compound, system, theory, remark, forward reaction barrier from the adsorbed state [eV], ΔE‡ measured from the infinitely separated reactants [eV], barrier for the back reaction of the adsorbed products [eV], "overall reaction barrier, maximum energy rise from any state to a subsequent state, including product desorption [eV]"
low-cristobalite SiO2(101) with 4.9 single silanol groups per square nanometre, "reaction O-BiCl2* + Sb(SiMe3)3 → O-BiCl(Sb(SiMe3)2)* + SiMe3Cl (ligand swap with a co-reactant; following O-H* + BiCl3 → O-BiCl2* + HCl; the grafted Bi is bonded to one O of the surface), surface cell area 1.63 nm²", HSE06-D3(BJ)//r2SCAN+rVV10, not checked against measurements, 0.95, -0.46, 0.98, 0.95